LaAuZn2Si in Imm2, (100) surface, 12.7 Å film
functional: LDA
density of states within about 0.2 eV of the Fermi level: 0.488 states/eV per atom

RaPdO3 in P6_3mc, Co(Pd), 1 in 6
functional: PBEsol
remark: doubtful
substitution energy: -1.45 eV

Yb3Cu4Si4 in C2/m, Bi(Si) (6-fold site), 1 in 12
functional: N12
substitution energy: 0.31 eV

Ti3VSi2Ge2 in Pmmm, neutral Vac(Ti) (site 3 of 3), 32-atom cell
functional: r2SCAN
density of states within about 0.4 eV of the Fermi level: 0.609 states/eV per atom

YAu2In in P63/mmc
functional: MACE-MPA-0 (machine-learned potential)
remark: without LO-TO splitting
top optical phonon: 135 cm⁻¹

Hf6ZnSn2(10-10) slab in P-62m, 6.6 Å film
functional: r2SCAN
mean distance to the nearest neighbour: 2.806 Å
distance between the film's outermost nuclei: 4.734 Å
shortest distance between two atoms: 2.634 Å

MgHfBi in I4/mmm, Mo(Hf), 1 in 10
functional: mBEEF
remark: doubtful: it includes the strain energy of another functional's geometry
substitution energy: 1.23 eV

In2GaPSb2 in I-4m2, neutral V(Ga), 30-atom cell, from the pure elements
functional: HSE06
remark: doubtful: it includes the strain energy of another functional's geometry
defect formation energy: 3.05 eV

Co8Pt3 in C2/m, (100) surface, 3.9 Å film
functional: r2SCAN
density of states within about 0.2 eV of the Fermi level: 0.857 states/eV per atom
spin polarisation near the Fermi level: -62.78 %
largest spin moment on one atom: 2.164 μB

Fe2Si in P-3m1
functional: r2SCAN
remark: doubtful
density of states within about 0.4 eV of the Fermi level: 0.417 states/eV per atom
spin polarisation near the Fermi level: 34.55 %
largest spin moment on one atom: 2.801 μB

RhPdAs(100) slab in P4/nmm, 7.7 Å film
functional: PBEsol
work function: 4.68 eV

CoRuP2(001) slab in P2_1/m, 17.3 Å film
functional: PBEsol
density of states within about 0.2 eV of the Fermi level: 0.507 states/eV per atom

w-AlN, Pt(Al), 1 in 36
functional: GW (G₀W₀@r2SCAN)
remark: doubtful
calculated widest gap near the Fermi level: 2.145 eV
expt.: undoped AlN (wurtzite, P63mc): band gap 6.2 eV (298 K)

CaCo2Si2N(100) slab in I4/mmm, 5.5 Å film
functional: PBEsol+DMFT
calculated band gap: 0.00 eV

HfPd2Cu(110) slab in P4/mmm, 7.1 Å film
functional: PBEsol
surface energy: 1.59 J/m²

Zr3Sb4 in I4/mmm, Si substituting for Sb (next to 4 Sb and 6 Zr), 25% Si
functional: r2SCAN
density of states within about 0.4 eV of the Fermi level: 0.495 states/eV per atom

ZrRuRhGa in F-43m, W(Zr), 1 in 8
functional: r2SCAN+D3(BJ)
density of states within about 0.4 eV of the Fermi level: 0.398 states/eV per atom

Au9Ag2Sn in P4/mmm
functional: r2SCAN+SOC
density of states within about 0.4 eV of the Fermi level: 0.336 states/eV per atom

CsNa3La2Ru2O12 in P-4m2
functional: r2SCAN
density: 4.769 g/cm³
mean distance to the nearest neighbour: 2.138 Å
lattice constant a: 5.989 Å
lattice constant c: 8.482 Å
mean distance from Cs to its 12 nearest neighbours: 3.061 Å
mean distance from Na to its 12 nearest neighbours: 2.989 Å

InGaAl4P2As4 in C2/m
functional: HSE06
calculated band gap: 0.00 eV

YSc2Zn in P4/mmm, neutral V(Zn), 32-atom cell
functional: r2SCAN
mean outward shift of the defect site's first shell of neighbours: -0.044 Å
largest shift of a host atom: 0.068 Å

Ir5Rh3 in Cmmm, Pt(Rh) (next to 10 Ir and 2 Rh), 1 in 12
functional: r2SCAN+SOC
density of states within about 0.4 eV of the Fermi level: 1.057 states/eV per atom

IrRhAl4(010) slab in C2/m, 7.1 Å film
functional: r2SCAN+SOC
remark: doubtful: it includes the strain energy of another functional's geometry
surface energy: 2.26 J/m²

TiCuAl2 in R-3m, (11-20) surface, 7.1 Å film
functional: r2SCAN
density of states within about 0.2 eV of the Fermi level: 0.737 states/eV per atom